Calculated properties

[revPBE+D3(BJ)] InAu (space group P4/mmm, #123) (remark: doubtful: it includes the strain energy of another functional's geometry): formation energy from the elements = -0.1 eV/atom; vs measured: InAu (phase not stated): formation enthalpy -0.234 eV/atom (298.15 K)